When FeRh₄Ir₄ in I4/mmm, no. 139 is calculated with DFT-r2SCAN, the ε1 at 633 nm is -31 and the imaginary part of the dielectric constant at a wavelength of 633 nm is 40. When CsK2TlI4 in P2/m is calculated with r2SCAN+rVV10, the nearest-neighbour bond length d(K–I) is 3.45 Å, the nearest-neighbour bond length d(Tl–I) is 3.58 Å and the nearest-neighbour bond length d(Cs–I) is 3.71 Å. When LiPdCl₄ in P2₁/c, no. 14 is calculated with r2SCAN+rVV10, the electron effective mass m* is 11.00 mₑ. When C₁₆H₁₁MnN₄O₃ in P1̄, no. 2 is calculated with r2SCAN+rVV10, the net magnetic moment μ is 0.00 μB/atom. When La₆Pd₂C in P2₁/c, no. 14 is calculated with DFT-r2SCAN, the cell volume per atom is 29.3 Å3/atom. We ran DFT-r2SCAN on HfSnF₆ in C2/m, no. 12 and found that its Hf-site Vzz is 0.18 ×10²¹ V/m², its EFG asymmetry parameter η at the Hf site is 0.13, its size of the Hf NMR quadrupolar coupling CQ is 14.7 MHz, its highest zero-field quadrupole resonance frequency of the Hf nuclei is 3.14 MHz, its Sn-site Vzz is 0.144 ×10²¹ V/m² and its EFG asymmetry parameter η at the Sn site is 0.06. We ran DFT-r2SCAN on Sc₄TiPd₅ in P4/mmm, no. 123 and found that its μ0M is 0.068 T and its spin polarization ratio at the Fermi level is 26 %. When C19H31ClN2O in P1 is calculated with r2SCAN+rVV10, the mean Bader charge on carbon atoms is 0.12 e, the mean Bader charge on hydrogen atoms is 0.06 e, the mean Bader charge on oxygen atoms is -1.25 e, the mean Bader charge on nitrogen atoms is -1.16 e and the mean Bader charge on chlorine atoms is -0.77 e. When Eu₂OsH₆ in Fm3̄m, no. 225 is calculated with DFT-r2SCAN, the electron effective mass m* is 1.20 mₑ. When V₆W₂Al in C2/m, no. 12 is calculated with DFT-r2SCAN, the net magnetic moment μ is 0.00 μB/atom. We ran DFT-r2SCAN on ScInGa₂ in P4/mmm, no. 123 and found that its number of electrons in occupied 4s states per Ga atom is 1.2, its occupied Ga 4s band center relative to the Fermi level is -6.21 eV, its number of electrons in occupied 4p states per Ga atom is 2.1 and its occupied Ga 4p band center relative to the Fermi level is -3.54 eV. We ran DFT-r2SCAN on Sr₃Pt₇In₂ in R3̄m, no. 166 and found that its mean Bader charge on strontium atoms is 1.40 e, its mean Bader charge on platinum atoms is -0.77 e and its mean Bader charge on indium atoms is 0.61 e.